DFT results

Q: What does r2SCAN with half a core hole give for an O atom (neighbours Zn at 1.88 Å (which has 2 O), Zn at 1.89 Å (4 O), In at 2.14 Å (5 O); 3.3 Å from the defect) at an O vacancy (charge 0; the missing O was bonded to 2 In, 1 Ga and 1 Zn; nearest metals Zn at 1.5 Å, Ga at 1.6 Å, In at 2.3 Å, In at 2.6 Å and Zn at 3.8 Å) in reduced-density amorphous InGaZnO4 (ρ = 5.53 g cm⁻³) (remark: such values missed their lab check; a learned potential made the glass)?
A: The O K-edge absorption onset shift relative to the same atom without the defect is -0.27 eV and the defect-induced shift of the same atom's O K-edge absorption centroid is -0.07 eV.